Computed values

CsAlOTe (space group Cmcm) | r2SCAN+rVV10 | E_form: -1.88 eV/atom
thorium digermanide (space group Cmcm) | r2SCAN | E_form: -0.65 eV/atom